Computed values

When NbGa2Al (space group I4/mmm) is calculated with r²SCAN, the smallest gallium–gallium separation d_min is 2.69 Å and the distance between the nearest niobium and aluminum atoms is 2.69 Å.

When K4MnBr6 (space group R-3c) is calculated with r2SCAN+U+rVV10, the distance between the nearest manganese and bromine atoms is 2.72 Å and the distance between the nearest potassium and bromine atoms is 3.19 Å.

We ran r²SCAN on Mg3AgSn2 (space group P4/mmm) and found that its distance between the nearest magnesium and silver atoms is 2.86 Å and its distance between the nearest magnesium and tin atoms is 3.18 Å.

When CoMnAsO6 (space group C2/c) is calculated with r2SCAN+U, the distance between the nearest arsenic and oxygen atoms is 1.82 Å, the distance between the nearest manganese and oxygen atoms is 1.87 Å and the distance between the nearest cobalt and oxygen atoms is 2.00 Å.

When SrCoGa2 (space group Cmcm) is calculated with r²SCAN, the distance between the nearest cobalt and gallium atoms is 2.48 Å and the distance between the nearest strontium and cobalt atoms is 3.16 Å.

When EuSi7N10 (space group Pc) is calculated with r²SCAN, the distance between the nearest silicon and nitrogen atoms is 1.66 Å and the distance between the nearest europium and nitrogen atoms is 2.59 Å.

When K2VCl4F2 (space group C2/m) is calculated with r2SCAN+U, the distance between the nearest vanadium and fluorine atoms is 1.78 Å, the distance between the nearest vanadium and chlorine atoms is 2.36 Å and the distance between the nearest potassium and fluorine atoms is 3.03 Å.

When K3PrBi2Se6 (space group C2/m) is calculated with r2SCAN+rVV10, the distance between the nearest bismuth and selenium atoms is 2.96 Å, the distance between the nearest praseodymium and selenium atoms is 2.99 Å and the distance between the nearest potassium and selenium atoms is 3.26 Å.

When SrGe2P2 (space group P4_2mc) is calculated with r²SCAN, the distance between the nearest germanium and phosphorus atoms is 2.31 Å and the distance between the nearest strontium and phosphorus atoms is 3.22 Å.

We ran r²SCAN on Pa(SO4)2Cl (space group P-3m1) and found that its distance between the nearest sulfur and oxygen atoms is 1.42 Å, its distance between the nearest protactinium and oxygen atoms is 2.24 Å and its distance between the nearest protactinium and chlorine atoms is 2.77 Å.

We ran r²SCAN on Ti2Rh5Al (space group Pbam) and found that its distance between the nearest rhodium and aluminum atoms is 2.51 Å and its distance between the nearest titanium and rhodium atoms is 2.62 Å.

When Hf2NiRh5 (space group Pbam) is calculated with r²SCAN, the distance between the nearest nickel and rhodium atoms is 2.70 Å and the distance between the nearest hafnium and rhodium atoms is 2.71 Å.